{"formula": "IrNdSi3", "sg": "I4mm, tetragonal", "xc": "r2SCAN meta-GGA", "real part of the dielectric function at 633 nm": 1.4, "absorptive part ε2 of the complex permittivity for 633 nm light": 25}
{"formula": "Rh6Ga5Al", "sg": "Immm", "xc": "r2SCAN meta-GGA", "real part of the dielectric function at 633 nm": 4.2, "absorptive part ε2 of the complex permittivity for 633 nm light": 13}
{"formula": "Ni7GeSb2P2", "sg": "I4/mmm, tetragonal", "xc": "r2SCAN meta-GGA", "real part of the dielectric function at 633 nm": -10, "absorptive part ε2 of the complex permittivity for 633 nm light": 22}
{"formula": "Pt2NiFe", "sg": "P4/mmm, tetragonal", "xc": "r2SCAN meta-GGA", "real part of the dielectric function at 633 nm": -4.8, "absorptive part ε2 of the complex permittivity for 633 nm light": 29}
{"formula": "Sn4Pd3IrBa2", "sg": "P-4m2, tetragonal", "xc": "r2SCAN meta-GGA", "real part of the dielectric function at 633 nm": -7.0, "absorptive part ε2 of the complex permittivity for 633 nm light": 12}
{"formula": "AuCu3La2", "sg": "Fmmm, orthorhombic", "xc": "r2SCAN meta-GGA", "real part of the dielectric function at 633 nm": -11, "absorptive part ε2 of the complex permittivity for 633 nm light": 6.7}
{"formula": "Pt4Sr2As2P", "sg": "I-4m2, tetragonal", "xc": "r2SCAN meta-GGA", "real part of the dielectric function at 633 nm": 0.53, "absorptive part ε2 of the complex permittivity for 633 nm light": 16}
{"formula": "SnNi2Te3", "sg": "P-3m1, trigonal", "xc": "r2SCAN+rVV10", "real part of the dielectric function at 633 nm": -9.2, "absorptive part ε2 of the complex permittivity for 633 nm light": 20}
{"formula": "Pd8Ga2As", "sg": "C2/m", "xc": "r2SCAN meta-GGA", "real part of the dielectric function at 633 nm": -2.7, "absorptive part ε2 of the complex permittivity for 633 nm light": 19}
{"formula": "GaInPdSr", "sg": "R3m, rhombohedral", "xc": "r2SCAN meta-GGA", "real part of the dielectric function at 633 nm": -6.2, "absorptive part ε2 of the complex permittivity for 633 nm light": 9.5}
{"formula": "hexagonal GaMn3", "xc": "r2SCAN meta-GGA", "real part of the dielectric function at 633 nm": 0.79, "absorptive part ε2 of the complex permittivity for 633 nm light": 17}
{"formula": "Ga4PtNiY2", "sg": "Amm2, orthorhombic", "xc": "r2SCAN meta-GGA", "real part of the dielectric function at 633 nm": -0.98, "absorptive part ε2 of the complex permittivity for 633 nm light": 23}
{"formula": "Al8IrLa2", "sg": "P4/mmm, tetragonal", "xc": "r2SCAN meta-GGA", "real part of the dielectric function at 633 nm": -0.52, "absorptive part ε2 of the complex permittivity for 633 nm light": 24}
{"formula": "Nb2LaRb2O7", "sg": "Cmcm, orthorhombic", "xc": "r2SCAN meta-GGA", "real part of the dielectric function at 633 nm": 2.7, "absorptive part ε2 of the complex permittivity for 633 nm light": 0.53}
{"formula": "Zr8C4ON3", "sg": "R-3m, rhombohedral", "xc": "r2SCAN meta-GGA", "real part of the dielectric function at 633 nm": -5.4, "absorptive part ε2 of the complex permittivity for 633 nm light": 4.5}
{"formula": "Rh9WNb2", "sg": "P4/mmm, tetragonal", "xc": "r2SCAN meta-GGA", "real part of the dielectric function at 633 nm": 8.1, "absorptive part ε2 of the complex permittivity for 633 nm light": 44}
{"formula": "AlGaRh2Fe2Zr2", "sg": "P-4m2, tetragonal", "xc": "r2SCAN meta-GGA", "real part of the dielectric function at 633 nm": 7.8, "absorptive part ε2 of the complex permittivity for 633 nm light": 14}
{"formula": "Al12Mg16La", "sg": "I-43m, cubic", "xc": "r2SCAN meta-GGA", "real part of the dielectric function at 633 nm": -30, "absorptive part ε2 of the complex permittivity for 633 nm light": 28}
{"formula": "Sc2Se", "sg": "Cmcm", "xc": "r2SCAN meta-GGA", "real part of the dielectric function at 633 nm": 2.8, "absorptive part ε2 of the complex permittivity for 633 nm light": 14}
{"formula": "La2MgRh4As3", "sg": "P-4m2", "xc": "r2SCAN meta-GGA", "real part of the dielectric function at 633 nm": 6.6, "absorptive part ε2 of the complex permittivity for 633 nm light": 16}
{"formula": "Zr5Sc", "sg": "P-62m, hexagonal", "xc": "r2SCAN meta-GGA", "real part of the dielectric function at 633 nm": -1.6, "absorptive part ε2 of the complex permittivity for 633 nm light": 27}
{"formula": "B2 scandium monoantimonide", "xc": "r2SCAN meta-GGA", "real part of the dielectric function at 633 nm": 5.2, "absorptive part ε2 of the complex permittivity for 633 nm light": 17}
{"formula": "Co4CrZr", "sg": "F-43m, cubic", "xc": "r2SCAN meta-GGA", "real part of the dielectric function at 633 nm": 0.00, "absorptive part ε2 of the complex permittivity for 633 nm light": 28}
{"formula": "Co2FeW", "sg": "Fm-3m, cubic", "xc": "r2SCAN meta-GGA", "real part of the dielectric function at 633 nm": 16, "absorptive part ε2 of the complex permittivity for 633 nm light": 28}
{"formula": "SnNi2La", "sg": "Pnma, orthorhombic", "xc": "r2SCAN meta-GGA", "real part of the dielectric function at 633 nm": -0.23, "absorptive part ε2 of the complex permittivity for 633 nm light": 23}
{"formula": "Zr2BeP", "sg": "P21/m", "xc": "r2SCAN meta-GGA", "real part of the dielectric function at 633 nm": 3.8, "absorptive part ε2 of the complex permittivity for 633 nm light": 17}
{"formula": "PdMn4V5", "sg": "P4/mmm, tetragonal", "xc": "r2SCAN meta-GGA", "real part of the dielectric function at 633 nm": 2.2, "absorptive part ε2 of the complex permittivity for 633 nm light": 20}
{"formula": "IrYO5", "sg": "C2/c, monoclinic", "xc": "r2SCAN meta-GGA", "real part of the dielectric function at 633 nm": 6.3, "absorptive part ε2 of the complex permittivity for 633 nm light": 10}
{"formula": "ZnCuIrMg", "sg": "F-43m, cubic", "xc": "r2SCAN meta-GGA", "real part of the dielectric function at 633 nm": -10, "absorptive part ε2 of the complex permittivity for 633 nm light": 15}
{"formula": "Sn2AgMg2", "sg": "Cmmm, orthorhombic", "xc": "r2SCAN meta-GGA", "real part of the dielectric function at 633 nm": -30, "absorptive part ε2 of the complex permittivity for 633 nm light": 9.9}
{"formula": "Al3Pd4La2Si", "sg": "P-4m2, tetragonal", "xc": "r2SCAN meta-GGA", "real part of the dielectric function at 633 nm": -6.9, "absorptive part ε2 of the complex permittivity for 633 nm light": 13}
{"formula": "In5Ni2Ba", "sg": "Immm, orthorhombic", "xc": "r2SCAN meta-GGA", "real part of the dielectric function at 633 nm": -3.8, "absorptive part ε2 of the complex permittivity for 633 nm light": 15}